Simulation summary

SnCaTe2 (P4/nmm)
functional: HSE06
computed band-gap energy: 0.89 eV